DFT results

HSE06 on r2SCAN geometries predicts that an O atom (bonded to 1 In, 1 Ga and 1 Zn; 3.20 Å from the defect) at interstitial H (charge -1; as H on metal; nearest metals Zn at 1.7 Å, In at 1.9 Å, Zn at 2.6 Å, Zn at 3.4 Å and Ga at 3.4 Å) in amorphous InGaZnO4 (remark: such values missed their lab check; a learned potential made the glass; usually not the lowest form at this charge) has a quadrupole coupling C_Q of ¹⁷O of 6.11 MHz.